crystal & space group & theory & result & experiment \\
\hline
VU$_2$Rb$_2$S$_6$ & C2/m, no. 12 & r²SCAN+rVV10 & calculated band gap in the presence of spin-orbit coupling 0.00 eV & - \\
YScIn & P63/mmc & DFT-r2SCAN & Y 4d PDOS at E$_F$ (states/eV/Y atom) 1.10; Sc 3d PDOS at E$_F$ (states/eV/Sc atom) 1.33; In 5s PDOS at E$_F$ (states/eV/In atom) 0.007; In 5p PDOS at E$_F$ (states/eV/In atom) 0.20 & - \\
AuKGeS$_3$ & P2$_1$/c, no. 14 & r²SCAN+rVV10 & formation energy from the elements -0.7 eV/atom & - \\
In$_2$IrZr & Cmcm, no. 63 & DFT-r2SCAN & EFG tensor eigenvalue V$_{zz}$ for Zr 11.8 ×10²¹ V/m²; Zr-site field-gradient asymmetry parameter 0.41; absolute value of eQV_zz/h at the zirconium nucleus 50.3 MHz; highest nuclear quadrupole resonance frequency of zirconium 14.6 MHz; EFG tensor eigenvalue V$_{zz}$ for In -10.2 ×10²¹ V/m²; In-site field-gradient asymmetry parameter 0.04 & - \\
C$_7$H$_9$ClN$_4$O & P-1, no. 2 & r²SCAN+rVV10 & CBM effective mass 8.80 m0 & - \\
MgFeSnF6 & C2 & r²SCAN+U & calculated bandgap energy 3.2 eV & - \\
ZnAgLa$_2$ & P4/mmm, no. 123 & DFT-r2SCAN & μ_0M_s 0.035 T; spin polarization ratio at the Fermi level -2 % & - \\
Rh$_6$Mo$_5$V & Immm, no. 71 & DFT-r2SCAN & g(E$_F$) 0.60 per eV per atom & - \\
AuMnCr$_2$N & Pmm2, no. 25 & DFT-r2SCAN & incompressibility 143 GPa & - \\
PbAg$_2$SiS$_4$ & I222, no. 23 & DFT-HSE06 & calculated min. direct gap 1.68 eV; calculated band gap in the presence of spin-orbit coupling 0.59 eV; calculated direct band gap with SOC 0.73 eV & PbAg2SiS4 (orthorhombic): band gap 1.87 eV \\
NiCaGe$_2$Si & I4mm, no. 107 & DFT-r2SCAN & reflectance dip wavelength 600 nm; R$_{min}$ at the reflectivity dip 50 % & - \\
Zn$_6$ZrY$_2$ & P6/mmm, no. 191 & DFT-r2SCAN & width of the hyperbolic region 0.00 eV; ⟨ε$_2$^inter⟩ (800–2500 nm) 30 & - \\
SrIrN & P42/mmc & DFT-r2SCAN & mean net atomic charge of Sr from Bader analysis 1.47 e; mean net atomic charge of Ir from Bader analysis -0.16 e; mean net atomic charge of N from Bader analysis -1.31 e & - \\
Cu$_4$Pt$_5$Pd & P4/mmm, no. 123 & DFT-r2SCAN & Pd 4d electron count per atom (filled states) 9.2; occupied Pd 4d band center relative to the Fermi level -2.74 eV; Pt 5d electron count per atom (filled states) 9.1; occupied Pt 5d band center relative to the Fermi level -3.02 eV; Cu 3d electron count per atom (filled states) 9.7; occupied Cu 3d band center relative to the Fermi level -2.36 eV & - \\
CaCo12B6 & R-3m & DFT-r2SCAN & 11 component of the elastic stiffness tensor in Voigt notation 349 GPa; 12 component of the elastic stiffness tensor in Voigt notation 152 GPa; 13 component of the elastic stiffness tensor in Voigt notation 120 GPa; 33 component of the elastic stiffness tensor in Voigt notation 375 GPa; 44 component of the elastic stiffness tensor in Voigt notation 118 GPa; 14 component of the elastic stiffness tensor in Voigt notation -18.8 GPa & - \\
Zn$_7$Pd$_4$La$_3$ & C2/m, no. 12 & DFT-r2SCAN & minimum palladium–zinc bond distance d$_{min}$ 2.56 angstrom; distance between nearest zinc atoms 2.60 angstrom; minimum lanthanum–palladium bond distance d$_{min}$ 2.93 angstrom & - \\